Computed values

Calculations on Pd on Sb's site in CuPdSbS3 (P212121) with r2SCAN with HSE06 band edges (remark: further charges may be stable) yield a number of unpaired electrons in the 0 charge state of 1 and a number of unpaired electrons in the -1 charge state of 0.00. With r2SCAN+rVV10 with HSE06 band edges, we obtain for P on S's site in cinnabar (HgS) (P3221) a number of unpaired electrons in the +3 charge state of 0.00, a number of unpaired electrons in the +2 charge state of 1, a number of unpaired electrons in the +1 charge state of 0.00, a number of unpaired electrons in the 0 charge state of 1 and a number of unpaired electrons in the -1 charge state of 0.00. With r2SCAN+rVV10 with HSE06 band edges, we obtain for interstitial Se (Se_i) in Cd3Se2S (Cc) a number of unpaired electrons in the +2 charge state of 0.00, a number of unpaired electrons in the +1 charge state of 1 and a number of unpaired electrons in the 0 charge state of 0.00. Calculations on a missing vanadium atom (Va_V) in V2Sr2O7 (C2/m) with r2SCAN with HSE06 band edges yield a number of unpaired electrons in the +1 charge state of 0.00, a number of unpaired electrons in the 0 charge state of 1, a number of unpaired electrons in the -1 charge state of 2, a number of unpaired electrons in the -2 charge state of 1, a number of unpaired electrons in the -3 charge state of 0.00 and a number of unpaired electrons in the -5 charge state of 0.00. Calculations on Fe on Sc's site in CaSc2O4 (Cmcm) with r2SCAN with HSE06 band edges (remark: further charges may be stable) yield a number of unpaired electrons in the +2 charge state of 3, a number of unpaired electrons in the +1 charge state of 4, a number of unpaired electrons in the 0 charge state of 5 and a number of unpaired electrons in the -1 charge state of 4. Calculations on a missing N atom (VN) in Ga7ScN8 (Cm) (Wyckoff position 2a (0.76, 0, 0.65)) with r2SCAN with HSE06 band edges (remark: further charges may be stable) yield a number of unpaired electrons in the +3 charge state of 0.00, a number of unpaired electrons in the +2 charge state of 1, a number of unpaired electrons in the +1 charge state of 0.00, a number of unpaired electrons in the 0 charge state of 1 and a number of unpaired electrons in the -1 charge state of 0.00. With r2SCAN with HSE06 band edges, we obtain for a Si dopant on an As site (SiAs) in zircon-type ScAsO4 (I41/amd) (remark: further charges may be stable) a number of unpaired electrons in the 0 charge state of 1 and a number of unpaired electrons in the -1 charge state of 0.00. Calculations on a missing Hf atom (VHf) in Hf2Y2O5Se2 (I4/mmm) with r2SCAN with HSE06 band edges (remark: further charges may be stable) yield a number of unpaired electrons in the -3 charge state of 1 and a number of unpaired electrons in the -4 charge state of 0.00. With r2SCAN with HSE06 band edges, we obtain for a missing Al atom (VAl) in kyanite (Al2SiO5) (P-1) (crystallographic site 2i, (x, y, z) = (0.04, 0.32, 0.3)) (remark: further charges may be stable) a number of unpaired electrons in the -2 charge state of 1 and a number of unpaired electrons in the -3 charge state of 0.00. With r2SCAN+rVV10 with HSE06 band edges, we obtain for a Se antisite on the Zn site (SeZn) in ZnCdSe2 (Cm) (Wyckoff position 2a (0.75, 0, 0.24)) (remark: further charges may be stable) a number of unpaired electrons in the +2 charge state of 0.00, a number of unpaired electrons in the +1 charge state of 1, a number of unpaired electrons in the 0 charge state of 0.00 and a number of unpaired electrons in the -2 charge state of 0.00. Calculations on a missing S atom (VS) in Ba2GeS4 (Pnma) (crystallographic site 4c, frac. coords. [0.19, 0.25, 0.41]) with r2SCAN+rVV10 with HSE06 band edges (remark: further charges may be stable; The perfect crystal gains by a distortion that a defect or a carrier set off in another calculation, so it is probably unstable at 0 K, and these numbers are for the undistorted form; From another starting structure this defect rearranged the whole cell, so a lower form exists, its energies are upper limits, and its levels may be wrong) yield a number of unpaired electrons in the +2 charge state of 0.00, a number of unpaired electrons in the +1 charge state of 1 and a number of unpaired electrons in the 0 charge state of 0.00. With r2SCAN with HSE06 band edges, we obtain for interstitial Lu in CaLu2O4 (Pnma) (remark: further charges may be stable) a number of unpaired electrons in the +3 charge state of 0.00 and a number of unpaired electrons in the +2 charge state of 1. With r2SCAN with HSE06 band edges, we obtain for a H interstitial defect (H_i) in AlMnSi (I4mm) a number of unpaired electrons in the +1 charge state of 0.00 and a number of unpaired electrons in the 0 charge state of 1. Calculations on a missing N atom (VN) in C6H7N3O3 (P212121) (Wyckoff position 4a (0.19, 0.93, 0.87)) with r2SCAN+rVV10 with HSE06 band edges (remark: Its formation energy is below zero at every Fermi level, so either the crystal takes up this defect in bulk, or a competing phase that would limit it isn't listed) yield a number of unpaired electrons in the +1 charge state of 0.00, a number of unpaired electrons in the 0 charge state of 1 and a number of unpaired electrons in the -1 charge state of 0.00. Calculations on interstitial Sr (Sr_i) in SrSiN2 (P21/c) with r2SCAN with HSE06 band edges (remark: further charges may be stable) yield a number of unpaired electrons in the +2 charge state of 0.00, a number of unpaired electrons in the +1 charge state of 1 and a number of unpaired electrons in the 0 charge state of 0.00. With r2SCAN with HSE06 band edges, we obtain for interstitial O (O_i) in Ga2SrO4 (P21/c) a number of unpaired electrons in the +1 charge state of 1, a number of unpaired electrons in the 0 charge state of 0.00, a number of unpaired electrons in the -1 charge state of 1 and a number of unpaired electrons in the -2 charge state of 0.00. With r2SCAN with HSE06 band edges, we obtain for a Na antisite on the Ca site (NaCa) in devitrite (Ca3Na2Si6O16) (crystallographic site 2i, (x, y, z) = (0.47, 0.62, 0.62)) (remark: further charges may be stable) a number of unpaired electrons in the 0 charge state of 1 and a number of unpaired electrons in the -1 charge state of 0.00. With r2SCAN+rVV10 with HSE06 band edges, we obtain for a P dopant on a S site (PS) in Cu2Ba3Cs2Sb2S10 (C2/m) (crystallographic position 8j, x/a = 0.06, y/b = 0.14, z/c = 0.74) a number of unpaired electrons in the +1 charge state of 0.00, a number of unpaired electrons in the 0 charge state of 1, a number of unpaired electrons in the -1 charge state of 0.00, a number of unpaired electrons in the -2 charge state of 1 and a number of unpaired electrons in the -3 charge state of 0.00. Calculations on interstitial Ge (Ge_i) in γ-Mg2GeO4 with r2SCAN with HSE06 band edges (remark: further charges may be stable) yield a number of unpaired electrons in the +4 charge state of 0.00, a number of unpaired electrons in the +2 charge state of 0.00, a number of unpaired electrons in the +1 charge state of 1 and a number of unpaired electrons in the 0 charge state of 0.00. Calculations on a missing Be atom (VBe) in Sn2BeMgAs4 (I-4) with r2SCAN+rVV10 with HSE06 band edges yield a number of unpaired electrons in the +1 charge state of 1, a number of unpaired electrons in the 0 charge state of 0.00 and a number of unpaired electrons in the -2 charge state of 0.00. With r2SCAN+rVV10 with HSE06 band edges, we obtain for a Te antisite on the Zn site (TeZn) in ZnCd4Te5 (R3m) a number of unpaired electrons in the +2 charge state of 0.00, a number of unpaired electrons in the +1 charge state of 1, a number of unpaired electrons in the 0 charge state of 0.00, a number of unpaired electrons in the -1 charge state of 1 and a number of unpaired electrons in the -2 charge state of 0.00. Calculations on a Li dopant on a Hg site (LiHg) in HgAg2I4 (P-42m) with r2SCAN+rVV10 with HSE06 band edges (remark: further charges may be stable) yield a number of unpaired electrons in the 0 charge state of 1 and a number of unpaired electrons in the -1 charge state of 0.00. Calculations on a Si dopant on an Al site (SiAl) in YAG (Al5Y3O12) (crystallographic site 24d, x/a = 0.38, y/b = 0, z/c = 0.25) with r2SCAN with HSE06 band edges (remark: further charges may be stable) yield a number of unpaired electrons in the +1 charge state of 0.00 and a number of unpaired electrons in the 0 charge state of 1. With r2SCAN with HSE06 band edges, we obtain for a Cl dopant on an O site (ClO) in MgBi2O4 (C2/m) (crystallographic site 4i, (x, y, z) = (0.38, 0, 0.55)) a number of unpaired electrons in the +1 charge state of 0.00, a number of unpaired electrons in the 0 charge state of 1 and a number of unpaired electrons in the -1 charge state of 0.00. Calculations on a Co dopant on a Sc site (CoSc) in GaSc3Te6 (Cmc21) (Wyckoff 8b, (x, y, z) = (0.18, 0.4, 0.11)) with r2SCAN+rVV10 with HSE06 band edges yield a number of unpaired electrons in the 0 charge state of 2 and a number of unpaired electrons in the -1 charge state of 3. With r2SCAN+rVV10 with HSE06 band edges, we obtain for an O dopant on a Cl site (OCl) in orthorhombic AgCsCl2 (crystallographic site 4c, frac. coords. [0, 0.72, 0.25]) (remark: further charges may be stable) a number of unpaired electrons in the 0 charge state of 1 and a number of unpaired electrons in the -1 charge state of 0.00. With r2SCAN with HSE06 band edges, we obtain for a missing Y atom (VY) in tetragonal YOF a number of unpaired electrons in the +3 charge state of 0.00, a number of unpaired electrons in the +2 charge state of 1, a number of unpaired electrons in the +1 charge state of 0.00, a number of unpaired electrons in the 0 charge state of 1, a number of unpaired electrons in the -1 charge state of 0.00 and a number of unpaired electrons in the -2 charge state of 1. With r2SCAN with HSE06 band edges, we obtain for a missing Mg atom (VMg) in MgCa2O3 (P-3m1) a number of unpaired electrons in the -1 charge state of 1 and a number of unpaired electrons in the -2 charge state of 0.00. Calculations on interstitial N (N_i) in Ga27As26N (P1) with r2SCAN with HSE06 band edges yield a number of unpaired electrons in the +1 charge state of 2, a number of unpaired electrons in the 0 charge state of 1 and a number of unpaired electrons in the -1 charge state of 0.00. With r2SCAN with HSE06 band edges, we obtain for Nb on W's site in La6WO12 (R-3) a number of unpaired electrons in the +1 charge state of 0.00, a number of unpaired electrons in the 0 charge state of 1 and a number of unpaired electrons in the -1 charge state of 0.00. Calculations on a vanadium dopant on a Ca site in BiCa2SrN (P4/mmm) with r2SCAN+rVV10 with HSE06 band edges (remark: further charges may be stable) yield a number of unpaired electrons in the +2 charge state of 1, a number of unpaired electrons in the +1 charge state of 2 and a number of unpaired electrons in the 0 charge state of 3. With r2SCAN with HSE06 band edges, we obtain for a Hf antisite on the Mg site (HfMg) in Hf2MgO5 (Cmcm) a number of unpaired electrons in the +2 charge state of 0.00, a number of unpaired electrons in the 0 charge state of 0.00, a number of unpaired electrons in the -1 charge state of 1, a number of unpaired electrons in the -2 charge state of 0.00, a number of unpaired electrons in the -3 charge state of 1 and a number of unpaired electrons in the -4 charge state of 0.00.